First-principles data

[r2SCAN] monoclinic Ba3Ga2 (C2/c): elastic constant C44 = 10.3 GPa, elastic constant C55 = 14.1 GPa, elastic constant C66 = 11.0 GPa, elastic constant C15 = -10.6 GPa, elastic constant C25 = 12.1 GPa, elastic constant C35 = 2.4 GPa
[r2SCAN] orthorhombic La3Cu3Al8 (Immm): elastic constant C11 = 157 GPa, elastic constant C12 = 58.0 GPa, elastic constant C13 = 42.5 GPa, elastic constant C22 = 89.5 GPa, elastic constant C23 = 58.4 GPa, elastic constant C33 = 140 GPa
[r2SCAN] monoclinic Au3Zn8 (C2/m): elastic constant C44 = 34.7 GPa, elastic constant C55 = 40.8 GPa, elastic constant C66 = 60.8 GPa, elastic constant C15 = -9.2 GPa, elastic constant C25 = 2.2 GPa, elastic constant C35 = -1.5 GPa
[r2SCAN] rhombohedral YNiCuAl (R3m): elastic constant C11 = 196 GPa, elastic constant C12 = 74.5 GPa, elastic constant C13 = 58.4 GPa, elastic constant C33 = 101 GPa, elastic constant C44 = 34.0 GPa, elastic constant C14 = -1.7 GPa
[r2SCAN] tetragonal W5Ge3 (I4/mcm): elastic constant C11 = 411 GPa, elastic constant C12 = 214 GPa, elastic constant C13 = 172 GPa, elastic constant C33 = 375 GPa, elastic constant C44 = 81.3 GPa, elastic constant C66 = 115 GPa
[r²SCAN+rVV10] triclinic (H3O)Na3(UO2)2(SeO3)4·H2O (P-1): elastic constant C45 = -3.1 GPa, elastic constant C46 = -1.6 GPa, elastic constant C56 = -0.5 GPa
[r2SCAN] orthorhombic Mo2CrIr5 (Amm2): elastic constant C44 = 175 GPa, elastic constant C55 = 164 GPa, elastic constant C66 = 168 GPa
[r2SCAN] rhombohedral K7CaY2B15O30 (R32): elastic constant C11 = 64.7 GPa, elastic constant C12 = 22.5 GPa, elastic constant C13 = 33.8 GPa, elastic constant C33 = 76.2 GPa, elastic constant C44 = 34.3 GPa, elastic constant C14 = 19.5 GPa
[r2SCAN] CuMoO4-III (P-1): elastic constant C44 = 73.5 GPa, elastic constant C55 = 62.3 GPa, elastic constant C66 = 69.8 GPa, elastic constant C14 = -4.4 GPa, elastic constant C15 = -58.7 GPa, elastic constant C16 = -33.0 GPa
[r2SCAN] triclinic Sr6V9O2S22 (P-1): elastic constant C45 = 0.8 GPa, elastic constant C46 = 0.1 GPa, elastic constant C56 = 3.2 GPa
[r2SCAN] triclinic Cu3AuF8 (P-1): elastic constant C45 = -0.4 GPa, elastic constant C46 = -12.3 GPa, elastic constant C56 = 4.3 GPa
[r2SCAN] Ni3Rh3Ir2 (C2/m): elastic constant C46 = 4.6 GPa
[r²SCAN+rVV10] triclinic MnC12N4H8Se2Cl2 (P-1): elastic constant C45 = 0.9 GPa, elastic constant C46 = -1.2 GPa, elastic constant C56 = -0.3 GPa
[r²SCAN+rVV10] YInTe2 (P2/m): elastic constant C46 = 0.6 GPa
[r²SCAN+rVV10] cubic AgIr4Te8 (F-43m): elastic constant C11 = 80.5 GPa, elastic constant C12 = 47.7 GPa, elastic constant C44 = 13.7 GPa
[r2SCAN] orthorhombic Y3ZrAs4 (Cmmm): elastic constant C44 = 48.1 GPa, elastic constant C55 = 94.4 GPa, elastic constant C66 = 48.3 GPa